- Al3Pt2 [P-3m1], free-standing (0001) slab, 1.04 nm thick,, 10 atomic layers thick, terminated on each side by Al 0.97 Å above the next Pt plane before relaxation, current in the [11-20] direction at 300 K: RPBE on rescaled r2SCAN geometries (remark: not checked against measurements) ballistic-limit G/W (chemical potential shift Δμ = -0.2 eV) 7.37 G₀/nm, ballistic-limit G/W (chemical potential shift Δμ = -0.1 eV) 6.62 G₀/nm, ballistic-limit G/W (chemical potential shift Δμ = +0.1 eV) 5.52 G₀/nm, ballistic-limit G/W (chemical potential shift Δμ = +0.2 eV) 5.27 G₀/nm
- GaSb:S (F-43m, N_S = 2.7×10²⁰ cm⁻³, 1.56% of Sb sites), ordered neutral dopants, r2SCAN+rVV10 lattice parameters of the pristine host, spin-orbit coupling neglected: r2SCAN (remark: not checked against measurements; the sampled k-points may miss some valleys) EF − E_CBM of the pure host at equal electron concentration with a homogeneous compensating background charge 0.422 eV
- AlRh [Pm-3m], He bound to the Rh vacancy, He neighbors: 8 Al + 6 Rh, incl. vacancy formation energy, μ(He) from He(g), μ(Rh) from elemental Rh: r2SCAN+rVV10 on rescaled r2SCAN geometries (remark: not checked against measurements) heat of solution without zero-point correction 3.56 eV, E_sol incl. r2SCAN ZPE 3.66 eV
- an O vacancy with added H near the interface of SiO2 on Si0.75Ge0.25(110) strained to Si, 0.3 Å into the amorphous SiO2 from interface 1: r2SCAN (remark: one site in one model; shallow levels aren't counted) charge state with minimum formation energy at the Si0.75Ge0.25 VBM 1 e, charge state with the lowest formation energy for EF at the CBM of Si0.75Ge0.25 -1 e
- low-cristobalite SiO2(101) (single-silanol coverage: 4.9 nm⁻²), band of the Hf-O stretch of OH bonded to Hf (the higher in wavenumber of 2 such; one mode per cell) at the reacting site after the step O-HfCl2(OH)* + H2O → O-HfCl(OH)2* + HCl (earlier: HfCl4 binds at O-H and loses Cl as HCl, then H2O replaces the grafted group's Cl with OH, releasing HCl), computational cell 1.6 nm² in area: PBEsol (remark: not checked against measurements; the product may have lower forms; less sure, as it couples to atoms that were held; rough, from few k-points) in-plane IR intensity per cell (x + y) 180 km/mol
- the reaction Hf(NH2)I* → HfI* + NH2* on Hf/N-terminated HfN(100): RPBE//rev-vdW-DF2 (remark: this method puts whole depositions too far uphill) reaction energy relative to isolated adsorbed species, without coadsorbate interactions 1.34 eV
- NiSi [Pnma], defect complex of Ga_Si with off-centre O_Ni, MnP prototype, 96-site cell, pair distance d = 1.96 Å vs 2.36 Å between their ideal sites, no host neighbors in common, O 2-fold coordinated by Si: PBEsol on rescaled r2SCAN geometries (remark: not checked against measurements; may include binding to the vacancy beside O) binding energy Eb (positive values indicate an attractive interaction) -0.234 eV
- adsorbate-free monoclinic ZrO2(001) surface, ordered monolayer of the thiol C10H5F17S (R-SH → RS* + H*, R = 1H,1H,2H,2H-perfluorodecyl, H* on a surface anion), molecular coverage 2.48 nm⁻², 2 per periodic cell: rev-vdW-DF2 (remark: this kind of calculation missed its lab check; such changes were mostly too negative; the surface may rebuild to a lower form; includes a rearrangement of the surface) Φ_coated − Φ_uncoated (step in E_vac at zero band bending) 0.36 eV
- CH3 adsorbed on Al-terminated θ-CuAl2(001) precovered with 2.2 Me-amd per nm², 1.83 nm² cell, Me-amd: N,N'-dimethylacetamidinate: optB88-vdW//rev-vdW-DF2 (remark: the same calculation in rev-vdW-DF2 missed its lab check on clean surfaces; the layer has a lower arrangement that the search missed; the clean surface's cell may differ in width) shift in adsorption energy vs. the clean surface (positive if weaker) -0.12 eV
- the aqueous cleavage of the Si-N bond of Si(NH2)2(OH)-N(SiH3)2 (a cluster model of silicon nitride) by HF with H3PO4, 3 further explicit waters, etchant at 1 mol/L, its parts already together, associative path: PBE0-D3(BJ)/SMD//B3LYP-D4 (remark: this method missed its lab check; the change with temperature is unreliable; probably overstates the barrier, as another protonated group would leave first; ωB97M-V's Si-N barriers are far below those from measured etch rates) log10 of the reaction rate per bond in 1/s from the Eyring equation at 80 °C with the preassociated etchant complex at 1 M 5.8, log10 of the reaction rate per bond in 1/s from the Eyring equation at 160 °C with the preassociated etchant complex at 1 M 6.9
- single Ge adatom on the W(211) surface: transition-state theory on PBEsol (remark: the same calculation in r2SCAN+rVV10 missed its lab check on barriers) single-path hopping rate in the most favorable direction at 25 °C 35000 s⁻¹, single-path hopping rate in the most favorable direction at 100 °C 1.4e+06 s⁻¹, single-path hopping rate in the most favorable direction at 250 °C 8.7e+07 s⁻¹, single-path hopping rate in the most favorable direction at 400 °C 8.7e+08 s⁻¹
- AlAs:O (F-43m, N_O = 3.4×10²⁰ cm⁻³, 1.56% of As sites), without spin-orbit coupling, r2SCAN cell size and shape kept as before doping, periodically spaced neutral dopants, local point group 3m: TASK on r2SCAN geometries (remark: not checked against measurements) total magnetic moment per dopant 1 μ_B, spin magnetic moment at the O site 0.04 μ_B, magnetic moment on the nearest neighbors of O 0.22 μ_B
- bilayer of ZrSSe (Se-Zr-S from the bottom) on ZrSSe (S-Zr-Se from the bottom) midway between AbC AbC and AbC BcA stacking, stacking written from the bottom layer up, anion sites capitalized: optB86b-vdW (remark: not checked against measurements; sensitive to the choice of valence shells) bilayer energy minus that of the AbC AbC stacking sequence 33.17 meV per unit cell, interlayer gap Δz between the interfacial atomic planes 3.168 Å
- SiH3Cl adsorbed on Si-terminated TaSi2(10-12) precovered with 15.7 F per nm², 1.53 nm² cell: r2SCAN+rVV10//rev-vdW-DF2 (remark: the same calculation in rev-vdW-DF2 missed its lab check on clean surfaces; the surface itself rearranges; the layer rearranges into a lower form than its reference; an adsorbed state may be short-lived; it may split as it lands; the layer has a lower arrangement that the search missed; the search may have missed a lower arrangement of the layer; may include a further rebuilding of the surface) adsorption energy E_ads (negative = bound) -0.40 eV
- rutile SnO2 [P42/mnm], substitutional Si impurity at the Sn site, total magnetization (μB): 1 for q = +1, 0 for q = 0: r2SCAN + one-dimensional multiphonon theory with HSE06 coupling (remark: one charge would lose its carrier to a band; from an extrapolated curve; such values missed their lab check badly, and real capture can be far faster) direct multiphonon hole capture cross-section at 300 K, charge state 0 2.7e-17 cm²
- bilayer of α-In2Se3-type In2S3 (fourfold side up) on α-In2Se3-type In2S3 (fourfold side down) in AbBcA AcBbA stacking, under -2% biaxial strain, stacking listed bottom to top, anions in uppercase: r2SCAN+rVV10 (remark: not checked against measurements; a layer's own planes slip at some shifts, so it may keep its form only by symmetry) stacking energy with respect to AbBcA BaCcB 84.27 meV per unit cell, interlayer gap Δz between the interfacial atomic planes 3.756 Å
- AlCl3* + NiCl2* -> AlCl4* + NiCl* on Al-terminated NiAl (100): harmonic transition-state theory on r2SCAN+rVV10//rev-vdW-DF2 (remark: the same calculation in rev-vdW-DF2 missed its lab check on barriers; close to its periodic image, so may depend on the cell's size) log10 of the forward rate constant in s⁻¹ at 200 °C, per site at unit coverages 3.6, log10 of the forward rate constant in s⁻¹ at 300 °C, per site at unit coverages 5.2, log10 of the forward rate constant in s⁻¹ at 400 °C, per site at unit coverages 6.3, log₁₀(k_−1/s⁻¹), reverse step, per site with θ = 1 for each reacting adsorbate, T = 300 °C 8.4
- indium zinc oxide (amorphous, 5 In per 1 Zn), In atom (bonded to 6 O at 2.07 to 2.33 Å), quenched sample no. 4, free of defects: r2SCAN (remark: such values missed their lab check, which had only other elements; a learned potential made the glass) C_Q(¹¹⁵In) -178 MHz, asymmetry ηQ of the quadrupole coupling tensor 0.61
- m-HfO2, vacancy–Y complex (V_O–Y_Hf), charge +1, on the O site with 3 Hf at 2.04 to 2.14 Å, atom: O with 2 Hf at 1.99 to 2.09 Å and 1 Y at 2.24 Å, 2.2 Å from the defect: r2SCAN ΔSCF (remark: such values missed their lab check) O 1s XPS chemical shift vs. the equivalent site in the defect-free crystal 0.19 eV, O 1s core-level shift with respect to the site-averaged pristine bulk value -0.05 eV, initial-state component of the oxygen 1s XPS chemical shift, referenced to the same crystallographic site in the defect-free host 0.22 eV, final-state contribution to the O 1s core-level shift relative to the same site in the perfect crystal -0.03 eV
- Si2Cl6 adsorbed on the Br-precovered Si-terminated C54-TiSi2(111) surface (8.8 Br/nm²), slab area 1.36 × 10⁻¹⁴ cm² per cell: rev-vdW-DF2 (remark: the surface itself rearranges; the layer rearranges into a lower form than its reference; the search may have missed a lower arrangement of the layer; may include a further rebuilding of the surface; the layer is metastable) intramolecular Cl–Si bond length of the adsorbed species 2.05 Å, internal Si-Si bond length of the adsorbate 2.37 Å
- intermediate in the gas-phase ligand-exchange reaction ZrF4 + SiH2Cl2 → ZrHF3 + SiHCl2F, in the singlet state, with the new bonds and those yet to be cleaved: ωB97M-V//ωB97X-D3(BJ) (remark: not checked against measurements) relative enthalpy ΔH at 298 K (isolated reactants taken as zero) 64.4 kJ mol⁻¹
- amorphous Al2O3 on amorphous In3GaZn2O8, In atom (bonded to 4 O at 1.99 to 2.23 Å; 2.6 Å from the defect's centre; 7.2 Å into the amorphous In3GaZn2O8 from the other interface) at an O vacancy (charge +2; 5.2 Å into the amorphous In3GaZn2O8 from the interface) in a stack: HSE06 ΔSCF (remark: atoms' shifts narrowly missed their lab check; one small model of the interface; includes a wider rearrangement of the stack) In 3d binding energy shift with respect to the same atom without the defect 0.86 eV
- Ta3N5 with an amorphous structure, reaction Ta-N + NH3 → Ta-NH2 + H-N of one molecule with one Ta-N bond, for a single typical 2.06 Å bond, target Ta 5-fold coordinated by N, leaving N 4-fold by Ta at 100°, 112° and 134° to the bond: r2SCAN+rVV10 (remark: this method missed its lab check on reaction energies; a learned potential made the glass; other bonds change too; the search is unsure in glasses with a metal; the attacked bond doesn't fully break) energy of the product minus that of the free molecule plus the empty glass 1.48 eV
- H interstitial near the amorphous La2O3/amorphous SiO2 interface, distance to interface 2 = 3.5 Å, in a-SiO2, CN(O) = 1 at q = +1, CN(Si) = 1 at q = -1, EF - E_VBM(a-La2O3) = 0, μ referenced to H2 molecules: r2SCAN (remark: one site in one model; not checked against measurements) formation energy, charge state 0 2.30 eV